Computed values

With DFT (PBEsol), we obtain for YSc4N5 (R-3m) (-1% uniaxial strain along [0001]) an energy difference ΔE with respect to the unstrained lattice of 1.460 meV atom⁻¹ and a σ_uniaxial (tensile > 0) of -3.769 GPa.
With r2SCAN meta-GGA, we obtain for YSc4InN6 (Cm) (strained +2.4% in shear between [010] and [001]) an energy difference ΔE with respect to the unstrained lattice of 3.049 meV atom⁻¹ and a shearing stress of 3.348 GPa.
With PET-OMAD-S (machine-learned potential), we obtain for TaW4CN4 (P-6m2) (+3% biaxial strain in the (0001) plane) an energy difference ΔE with respect to the unstrained lattice of 32.20 meV atom⁻¹ and an average in-plane stress (tensile positive) of 16.43 GPa.
Calculations on rock-salt strontium sulphide ((110) in-plane biaxial strain of +1.2%) with PET-MAD-S 1.6 (machine-learned potential) yield an energy difference ΔE with respect to the unstrained lattice of 2.530 meV atom⁻¹ and an average in-plane stress (tensile positive) of 1.223 GPa.
With DFT (PBEsol), we obtain for a two-dimensional crystal of ordered W0.5Mo0.5S2 (uniaxially strained in-plane by +2%, normal to a shortest lattice vector, remaining dimensions unchanged) an energy difference ΔE with respect to the unstrained lattice of 4.448 meV atom⁻¹ and a uniaxial stress (tension positive) of 2.680 N/m.
With DFT (PBEsol), we obtain for Ba2CaWO6 (Fm-3m) (-0.8% biaxial strain in the (001) plane) an energy difference ΔE with respect to the unstrained lattice of 1.870 meV atom⁻¹ and an average in-plane stress (tensile positive) of -2.327 GPa.
Calculations on SiO2 (silicon dioxide) (Pna2_1) ((001) in-plane biaxial strain of -3%) with PET-MAD-S 1.6 (machine-learned potential) yield an energy difference ΔE with respect to the unstrained lattice of 4.965 meV atom⁻¹ and an average in-plane stress (tensile positive) of -1.754 GPa.
Calculations on rutile nickel(II) fluoride ((001) in-plane biaxial strain of -1.2%) with PET-OMat-S (machine-learned potential) yield an energy difference ΔE with respect to the unstrained lattice of 1.815 meV atom⁻¹ and an average in-plane stress (tensile positive) of -2.127 GPa.
Calculations on ordered TlAlS0.5Se1.5 (P3m1) (under uniaxial strain of -1.6% in the [1-100] direction) with PBE+D3(BJ) yield an energy difference ΔE with respect to the unstrained lattice of 1.452 meV atom⁻¹ and a σ_uniaxial (tensile > 0) of -1.068 GPa.
Calculations on Ba3HfTi2O9 (Cmmm) (+2% uniaxial strain along [100]) with DFT (PBE) yield an energy difference ΔE with respect to the unstrained lattice of 4.143 meV atom⁻¹ and a σ_uniaxial (tensile > 0) of 5.004 GPa.
With PET-OMat-S (machine-learned potential), we obtain for Zn2Te3O8 (C2/c) (+2% biaxial strain in the (001) plane) an energy difference ΔE with respect to the unstrained lattice of 3.430 meV atom⁻¹ and an average in-plane stress (tensile positive) of 1.708 GPa.
With MACE-MPA-0+D3(BJ) (machine-learned potential), we obtain for Ta2O5 (Cm) (+4.5% uniaxial strain along [001]) an energy difference ΔE with respect to the unstrained lattice of 22.28 meV atom⁻¹ and a σ_uniaxial (tensile > 0) of 11.99 GPa.
With SevenNet-l3i5 (machine-learned potential), we obtain for K2LiOs2O6 (R-3) (under uniaxial strain of -1.6% in the [0001] direction) an energy difference ΔE with respect to the unstrained lattice of 1.165 meV atom⁻¹ and a σ_uniaxial (tensile > 0) of -1.655 GPa.
With DFT (PBEsol), we obtain for ordered W0.6Mo0.4N (Amm2) (+1.6% biaxial (100) strain at constant perpendicular cell length) (remark: doubtful) an energy difference ΔE with respect to the unstrained lattice of 12.44 meV atom⁻¹.
With PET-OMat-S (machine-learned potential), we obtain for Ru4PdNi3Si4 (Pm) (ε = +1% along [010], all other strain components zero) an energy difference ΔE with respect to the unstrained lattice of 1.305 meV atom⁻¹ and a σ_uniaxial (tensile > 0) of 3.304 GPa.
With SevenNet-0 (machine-learned potential), we obtain for MgZnO2 (R-3m) (-1.5% biaxial strain in the (0001) plane) an energy difference ΔE with respect to the unstrained lattice of 4.338 meV atom⁻¹ and an average in-plane stress (tensile positive) of -4.771 GPa.
Calculations on HgSiN2 (P3m1) (+2.4% biaxial (11-20) strain at constant perpendicular cell length) with MACE-MPA-0 (machine-learned potential) yield an energy difference ΔE with respect to the unstrained lattice of 18.34 meV atom⁻¹ and an average in-plane stress (tensile positive) of 9.195 GPa.
With PET-OMat-S (machine-learned potential), we obtain for In3GaAl2Sb6 (P3m1) (-1% biaxial strain in the (11-20) plane) an energy difference ΔE with respect to the unstrained lattice of 1.728 meV atom⁻¹ and an average in-plane stress (tensile positive) of -0.834 GPa.
Calculations on ordered SnW0.5Mo0.5S4 (Pmm2) ((100) in-plane biaxial strain of -3%) with rev-vdW-DF2 (remark: doubtful: it includes the strain energy of another functional's geometry) yield an energy difference ΔE with respect to the unstrained lattice of 6.393 meV atom⁻¹.
With PET-MAD-S 1.6 (machine-learned potential), we obtain for ordered GaP0.6As0.4 (R3m) (-2.25% biaxial (0001) strain at constant perpendicular cell length) an energy difference ΔE with respect to the unstrained lattice of 12.97 meV atom⁻¹ and an average in-plane stress (tensile positive) of -4.582 GPa.
With DFT (PBE), we obtain for Al2B3N5 (Cm) (-4.5% biaxial strain in the (001) plane, other dimensions held) an energy difference ΔE with respect to the unstrained lattice of 69.85 meV atom⁻¹ and an average in-plane stress (tensile positive) of -29.46 GPa.
Calculations on FePtNi2 (Pmmm) (+1.6% biaxial (001) strain at constant perpendicular cell length) with EAM (force field) yield an energy difference ΔE with respect to the unstrained lattice of 7.605 meV atom⁻¹ and an average in-plane stress (tensile positive) of 6.324 GPa.
With PBE+D3(BJ), we obtain for W3MoS2Se6 (P3m1) (-1.6% biaxial strain in the (0001) plane) an energy difference ΔE with respect to the unstrained lattice of 8.006 meV atom⁻¹ and an average in-plane stress (tensile positive) of -4.189 GPa.
Calculations on CuAlTi2O6 (R3) (+2.4% biaxial (0001) strain at constant perpendicular cell length) with MACE-MPA-0 (machine-learned potential) yield an energy difference ΔE with respect to the unstrained lattice of 17.41 meV atom⁻¹ and an average in-plane stress (tensile positive) of 10.88 GPa.